Computed values

the reaction MoH2Cp2(g) + 4/3 (CH3)2NNH2(g) → Mo(s) + 2 cyclo[CH2CH2CH2CHCH](g) + 4/3 CH3NCH2(g) + 2/3 N2(g)
functional: r2SCAN+rVV10//rev-vdW-DF2
remark: this method missed its lab check, putting depositions too far uphill
electronic reaction energy: -1.34 eV
reaction free energy with each gas at 1 bar (200 °C): -2.73 eV
reaction free energy with each gas at 1 bar (300 °C): -3.02 eV
reaction free energy with each gas at 1 bar (400 °C): -3.30 eV

the reaction 2 Co(CH2CHCH2)(CO)3(g) + 9 AlH3(N(CH3)3)(g) → Co2Al9(s) + 9 N(CH3)3(g) + 2 CH3CHCH2(g) + 6 CO(g) + 25/2 H2(g)
functional: optB88-vdW//rev-vdW-DF2
remark: this method missed its lab check, putting depositions too far uphill
electronic reaction energy: 2.09 eV
reaction free energy with each gas at 1 bar (200 °C): -9.71 eV
reaction free energy with each gas at 1 bar (300 °C): -12.00 eV
reaction free energy with each gas at 1 bar (400 °C): -14.30 eV